crystal & symmetry & system & functional & m$_e$* [mₑ] \\
\hline
Ti$_2$Al$_2$O$_7$ & C2/c & at 6 GPa & PBEsol & 2.17 \\
SnLi$_2$MgS$_4$ & I$\bar{4}$2m & - & PBEsol+D3(BJ) & 0.31 \\
MoS$_3$ & Pnma & biaxially strained by +2.4% in the (001) plane, cell otherwise fixed & rev-vdW-DF2 & 1.21 \\
HgB$_2$GeO$_6$ & R$\bar{3}$ & biaxially strained by -0.75% in the (11$\bar{2}$0) plane & PBEsol & 0.47 \\